Simulation summary

According to r2SCAN meta-GGA, Y3ZnPO3F2 [P4/nmm] has a formation energy of -3.34 eV/atom. According to r2SCAN+rVV10, Na2BaPb2TeSe3 [#160] has a formation energy of -1.19 eV/atom. According to r2SCAN meta-GGA, Ti2TcNiCuGa [#156] has a formation energy of -0.45 eV/atom. According to HSE06 hybrid DFT, Ga2ZrSe4 [#194] has a formation energy of -1.06 eV/atom. According to r2SCAN+rVV10, MgMnZn4Sn6Sb3As9 [#1] has a formation energy of -0.20 eV/atom. According to DFT (PBEsol), In2Ta3HSe6 [#193] has a formation energy of -0.68 eV/atom. According to r2SCAN meta-GGA, Zn19Hf20N40 [Cm] has a formation energy of -1.14 eV/atom. At the r2SCAN+rVV10 level, Tl2Pb2S3 [#166] shows a formation energy of -0.56 eV/atom. At the r2SCAN meta-GGA level, HgBeF4 [#63] shows a formation energy of -2.52 eV/atom. At the HSE06 hybrid DFT level, SrBiSbO6 [#149] shows a formation energy of -1.61 eV/atom. According to r2SCAN meta-GGA, Sr3Mg2RuO3 [#129] has a formation energy of -1.92 eV/atom. According to r2SCAN meta-GGA, InAl(BO3)2 [R32] has a formation energy of -2.61 eV/atom. According to r2SCAN meta-GGA, Zn2AlSbSe2 [C222] has a formation energy of -0.61 eV/atom. According to r2SCAN meta-GGA, VNi2Bi [#129] has a formation energy of -0.06 eV/atom. According to r2SCAN meta-GGA, TaSiS [#129] has a formation energy of -0.69 eV/atom. According to r2SCAN+rVV10, ordered In0.875Al0.125As [#111] has a formation energy of -0.39 eV/atom. At the r2SCAN+rVV10 level, TeF6 (tellurium hexafluoride) [#148] shows a formation energy of -2.26 eV/atom. At the r2SCAN+rVV10 level, Pd2Nb5W2N6 [#160] shows a formation energy of -1.00 eV/atom. At the HSE06+D3 level, Al2CTe [#122] shows a formation energy of -0.24 eV/atom. According to r2SCAN meta-GGA, Na4Mo3Te5 [#14] has a formation energy of -0.59 eV/atom. At the r2SCAN meta-GGA level, W3P [#121] shows a formation energy of -0.11 eV/atom. According to r2SCAN meta-GGA, Mn2Ni3Sn2 [#115] has a formation energy of -0.23 eV/atom. According to r2SCAN meta-GGA, Dy6Ni16Si7 [#25] has a formation energy of -0.60 eV/atom. At the r2SCAN meta-GGA level, CoIr2Al3 [P4/mmm] shows a formation energy of -0.89 eV/atom.